Computed values

KTl2SnBr6 (P21/c) by r²SCAN+rVV10 -> Sn–Br nearest-neighbor distance 2.77 Å, K–Br nearest-neighbor distance 3.17 Å, Tl–Br nearest-neighbor distance 3.23 Å